r2SCAN+rVV10 predicts that KTlO (C2/m) has a formation energy from the elements of -1.1 eV per atom.